crystal & symmetry & case & method & remark & result & measured \\
\hline
Ta$_{6}$C$_{5}$ & C2/m, monoclinic & - & r2SCAN & - & energy of formation -0.66 eV/atom & - \\
Ba$_{8}$In$_{8}$O$_{19}$ & Cm, monoclinic & (110) slab & r2SCAN & - & surface energy 0.95 J/m2 & - \\
NiIr$_{3}$B$_{3}$ & R$\bar{3}$, rhombohedral & - & r2SCAN & - & volume 10.9 Å³/atom & - \\
Y$_{15}$MnO$_{16}$(O$_{2}$)$_{8}$ & Cm, monoclinic & - & r2SCAN & - & volume 12.7 Å³/atom & - \\
alpha-hafnium tungstate & - & (111) slab & r2SCAN & - & surface energy 0.66 J/m2 & - \\
Si$_{2}$BP & I2$_{1}$2$_{1}$2$_{1}$, orthorhombic & (211) slab & r2SCAN & - & surface energy 1.59 J/m2 & - \\
Heusler Pd$_{2}$HfGa & - & - & r2SCAN & - & density 11.85 g/cm³; energy above competing phases 33 meV/atom; cohesive energy 5.12 eV/atom; states at Fermi level 0.53 per eV per atom & - \\
MgZr$_{6}$Pb & P$\bar{6}$m2, hexagonal & (0001) slab & BEEF-vdW, on RPBE's structures & - & adsorption energy of H by BEEF-vdW -1.18 eV & - \\
HgCd$_{4}$Te$_{5}$ & I$\bar{4}$m2, tetragonal & (001) slab & r²SCAN+rVV10 & may be polar & surface energy 1.08 J/m2 & - \\
PrNiBi & F-43m & - & r2SCAN & - & bulk modulus 80 GPa & - \\
Zr$_{4}$RhGa & I422, tetragonal & - & r2SCAN & - & surface energy of the lowest termination of the easiest face 1.72 J/m²; work function of the lowest termination of the easiest face 3.76 eV & - \\
In3GaO6 & R-3 & - & derived from a search for surface states (r²SCAN) & may differ on a face or cut of like energy & share of the crystal's semilocal gap that the face keeps 48 % & - \\
Y$_{3}$Pt & Pnma, orthorhombic & - & r2SCAN & - & largest atomic moment 0.06 μB; magnetisation 0.06 T; size of the spin polarisation at Fermi level 15 %; lead of parallel spins over the best other order 8 meV per magnetic atom & - \\
Rb$_{4}$TlBi(IO$_{3}$)$_{10}$ & C2, monoclinic & - & r2SCAN & - & energy of formation -0.69 eV/atom & - \\
alpha-zirconium & - & (10$\bar{1}$2) slab & r2SCAN & - & work function 3.42 eV & Zr (hcp, P63/mmc): work function = 4.1 eV (298.15 K) \\
zircon-type hafnium orthosilicate & - & (100) slab & r2SCAN & - & semilocal electron affinity 2.31 eV; semilocal ionisation energy 8.30 eV & - \\